DFT results

Calculations on orthorhombic NiOsSi (Pnma, No. 62) with r2SCAN yield a density ρ of 12.83 g/cm^3, a signed distance to the hull of all other phases (positive above) of 75 meV atom⁻¹, a cohesive energy per atom of 6.13 eV atom⁻¹ and an electronic DOS g(E_F) of 0.60 per eV per atom. With r2SCAN+rVV10, we obtain for tetragonal YBi2O4I (P4/mmm, No. 123) a density ρ of 7.97 g/cm^3, a signed distance to the hull of all other phases (positive above) of -68 meV atom⁻¹ and a cohesive energy per atom of 4.94 eV atom⁻¹. Calculations on NaAlGe2O6 (P-4) with r2SCAN yield a density ρ of 3.22 g/cm^3, a signed distance to the hull of all other phases (positive above) of 54 meV atom⁻¹ and a cohesive energy per atom of 5.14 eV atom⁻¹. Calculations on tetragonal Li3AlP2 (I-42d, No. 122) with LAK yield a density ρ of 1.88 g/cm^3 and a signed distance to the hull of all other phases (positive above) of 13 meV atom⁻¹. Measurements on Li3AlP2 (orthorhombic CaF2 superstructure, Ibca) find a density of 1.9 g/cm³ (pycnometry).